Within optB88-vdW//rev-vdW-DF2, atomic I adsorbed on Ru(0001) precovered with 1.3 cod per nm² (1.59 nm² cell, cod: 1,5-cyclooctadiene) (remark: the same calculation in rev-vdW-DF2 missed its lab check on clean surfaces) is found to have an adsorption energy E_ads (negative = bound) of -3.59 eV.
Within optB88-vdW//rev-vdW-DF2, N2 adsorbed on Mo(110) precovered with 10.7 CO per nm² (1.12 nm² cell) (remark: the same calculation in rev-vdW-DF2 missed its lab check on clean surfaces; the layer rearranges into a higher form than its reference, and a lower one may exist) is found to have an adsorption energy E_ads (negative = bound) of 0.09 eV and a ΔΔE_ads vs. clean surface (positive = weaker binding) of 1.59 eV.
Within r2SCAN+rVV10, SiH2(NMe2)2 adsorbed on Si(111), with one H on each top Si atom (adsorbed as the whole molecule, 0.87 per square nanometre) (remark: not checked against measurements) is found to have an adsorption energy (negative if bound) of -0.39 eV.
Within rev-vdW-DF2, CH₄(ads) on NiSi₂(111) (Si-term., 5.2 CH₃/nm² preadsorbed) (supercell area of 1.15 nm²) (remark: this method missed its lab check on clean surfaces) is found to have an adsorption energy E_ads (negative = bound) of -0.16 eV and a ΔΔE_ads vs. clean surface (positive = weaker binding) of -0.04 eV.
Ni(EtCp)2 adsorbed on Al-terminated NiAl(100) was studied in optB88-vdW//rev-vdW-DF2 (remark: the same calculation in rev-vdW-DF2 missed its lab check), where its adsorption energy E_ads (negative = bound) equals -2.40 eV and its formation energy, ΔE_form, using solid Ni, CH₄ gas and H₂ gas as references equals 12.65 eV.
the GeCl₄/monoclinic HfO₂(1̄11) adsorption system, bare surface (adsorbed as the whole molecule, 0.76 per square nanometre) was studied in HSE06-D3//r2SCAN+rVV10 (remark: not checked against measurements; at best metastable, as a reacted form is lower in r2SCAN+rVV10), where its adsorption energy (negative if bound) equals -2.02 eV.
Within vdW-DF2, adsorbed SiF₄ on bare Al(111) (adsorbed as the whole molecule, 0.91 per square nanometre) (remark: the same calculation in r2SCAN+rVV10 missed its lab check) is found to have an adsorption energy (negative if bound) of -0.22 eV.
Within RPBE//rev-vdW-DF2, SiHCl₃(ads) on NbSi₂(101̄2) (Si-term., 3.9 CH₃O/nm² preadsorbed) (supercell area of 1.53 nm²) (remark: the same calculation in rev-vdW-DF2 missed its lab check on clean surfaces; it may split as it lands) is found to have an adsorption energy E_ads (negative = bound) of 0.30 eV.
Within r2SCAN+rVV10//rev-vdW-DF2, MoCl₅ adsorbed on the silicon-terminated (112) face of tetragonal MoSi₂ already covered with 6.5 chlorine atoms per square nanometer (supercell area of 1.24 nm²) (remark: the same calculation in rev-vdW-DF2 missed its lab check on clean surfaces; the surface itself rearranges; the layer rearranges into a higher form than its reference, and a lower one may exist; an adsorbed state may be short-lived; may include a further rebuilding of the surface) is found to have an adsorption energy E_ads (negative = bound) of -1.60 eV.
Within RPBE-D3//r2SCAN+rVV10, XeF2 adsorbed on GaN(0001), with OH on three in four of the top Ga atoms and H2O on the rest (coverage 0.95 per nm², intact) (remark: not checked against measurements; the slab has an unscreened polarization field; the surface is metastable, as it has a lower form; at best metastable, as a reacted form is lower in r2SCAN+rVV10) is found to have an adsorption energy (negative if bound) of -0.30 eV.
Within RPBE-D3//r2SCAN+rVV10, acetic acid adsorbed on AlN(10-10), with one NH2 on each top Al and one H on each top N (adsorbed as the whole molecule, 1.08 per square nanometre) (remark: not checked against measurements; at best metastable, as a reacted form is lower in r2SCAN+rVV10) is found to have an adsorption energy (negative if bound) of -0.63 eV.
EtOH adsorbed on fluorinated α-Al2O3(0001), with 5.1 terminal F and 5.1 bridging F per nm² (adsorbed as the whole molecule, 0.73 per square nanometre) was studied in RPBE-D3//r2SCAN+rVV10 (remark: not checked against measurements; a bond of the surface opens), where its adsorption energy (negative if bound) equals -1.34 eV.
Within RPBE//rev-vdW-DF2, CH₃* on Al₃Ti(110) (Al-terminated) with 12.1 C per nm² pre-adsorbed (supercell area of 1.4 nm²) (remark: the same calculation in rev-vdW-DF2 missed its lab check on clean surfaces; the surface itself rearranges; the layer rearranges into a lower form than its reference; the search may have missed a lower arrangement of the layer; may include a further rebuilding of the surface) is found to have an adsorption energy E_ads (negative = bound) of -2.08 eV and a ΔΔE_ads vs. clean surface (positive = weaker binding) of -0.48 eV.
Within optB88-vdW//rev-vdW-DF2, PF3 adsorbed on Ni-terminated δ-Ni2Si(100) (axes b < a < c) precovered with 8.6 SiCl per nm² (1.05 nm² cell) (remark: the same calculation in rev-vdW-DF2 missed its lab check on clean surfaces; the layer rearranges into a lower form than its reference) is found to have an adsorption energy E_ads (negative = bound) of -0.23 eV.
Al(CH₃)₂Cl_ad on the CoAl(110) facet terminated by both Al and Co and already bearing Cl adatoms at an areal density of 6.6 nm⁻² (supercell area of 0.91 nm²) was studied in r2SCAN+rVV10//rev-vdW-DF2 (remark: the same calculation in rev-vdW-DF2 missed its lab check on clean surfaces; the energy of spin polarization is rev-vdW-DF2's; an adsorbed state may be short-lived; the slab's lower magnetic state isn't used), where its adsorption energy E_ads (negative = bound) equals -0.50 eV.
SiH₂I₂(ads) on (Co,Si)-terminated CoSi(100) with CH₂CHCH₂(ads) already present at 3.4 nm⁻² (supercell area of 1.17 nm²) was studied in RPBE//rev-vdW-DF2 (remark: the same calculation in rev-vdW-DF2 missed its lab check on clean surfaces; the layer rearranges into a higher form than its reference, and a lower one may exist; it may split as it lands), where its adsorption energy E_ads (negative = bound) equals 0.66 eV.
SiH3CH3 adsorbed on Ni/Si-terminated NiSi(111) precovered with 2.6 Si per nm² (1.16 nm² cell) was studied in optB88-vdW//rev-vdW-DF2 (remark: the same calculation in rev-vdW-DF2 missed its lab check on clean surfaces), where its adsorption energy E_ads (negative = bound) equals -0.39 eV and its ΔΔE_ads vs. clean surface (positive = weaker binding) equals 0.03 eV.
Within r2SCAN+rVV10, CF adsorbed at the bare (100) face of cubic TaN, distorted (adsorbed as the whole molecule, 0.65 per square nanometre) (remark: this method missed its lab check; distant slab atoms move, so it may depend on the cell's size; the thin slab distorts; the surface is metastable, as it has a lower form; at best metastable, as a reacted form is lower in r2SCAN+rVV10) is found to have an adsorption energy (negative if bound) of -4.03 eV.
Within RPBE-D3//r2SCAN+rVV10, SiH(NMe2)3 adsorbed on 4H-SiC(0001), with one H on each top Si atom (coverage 1.02 per nm², intact) (remark: not checked against measurements) is found to have an adsorption energy (negative if bound) of -0.50 eV.
Within rev-vdW-DF2, atomic I adsorbed on Si-terminated C54-TiSi2(111) precovered with 6.6 I per nm² (1.36 nm² cell) (remark: this method missed its lab check on clean surfaces; the surface itself rearranges) is found to have an adsorption energy E_ads (negative = bound) of -1.60 eV and a ΔΔE_ads vs. clean surface (positive = weaker binding) of 0.86 eV.
NiCp2 adsorbed on Ir(111), with a quarter layer of O in fcc hollows (2×2) (adsorbed as the whole molecule, 0.98 per square nanometre) was studied in vdW-DF2 (remark: not checked against measurements; partly dissociated, with a bond stretched by over 18%), where its adsorption energy (negative if bound) equals -1.29 eV.
Within optB88-vdW//rev-vdW-DF2, H₂O₂ adsorbed on O-precovered Rh(111) with 11.9 O atoms per nm² (supercell area of 1.01 nm²) (remark: the same calculation in rev-vdW-DF2 missed its lab check on clean surfaces) is found to have an adsorption energy E_ads (negative = bound) of -0.74 eV.
adsorbed Cl atom on the Si-terminated (011) surface of IrSi (cell axes b < a < c) carrying 10.2 preadsorbed P per nm² (supercell area of 1.57 nm²) was studied in RPBE//rev-vdW-DF2 (remark: the same calculation in rev-vdW-DF2 missed its lab check on clean surfaces; the surface itself rearranges; the layer rearranges into a higher form than its reference, and a lower one may exist; an adsorbed state may be short-lived), where its adsorption energy E_ads (negative = bound) equals -2.18 eV and its ΔΔE_ads vs. clean surface (positive = weaker binding) equals 1.11 eV.
Within optB88-vdW//rev-vdW-DF2, CH₃NC(CH₃)NCH₂ on the Co/Si-terminated (110) surface of CoSi₂ (remark: the same calculation in rev-vdW-DF2 missed its lab check) is found to have an adsorption energy E_ads (negative = bound) of -3.41 eV and a formation energy E_f with respect to gaseous CH₄, NH₃ and H₂ of 2.62 eV.